formula; space group; system; functional; remark; E_f [eV]
orthorhombic Al₃Ti₂Hf₂; Cmmm; neutral Al(Hf), 28-atom simulation cell, with respect to the elemental phases; DFT-LDA; doubtful: it includes the strain energy of another functional's geometry; 0.8
Pt2Pd9Ag; P4/mmm; neutral Ag-on-Pd antisite (site 4 of 4), 24-atom cell, from the pure elements; GGA-PBEsol; -; 0.0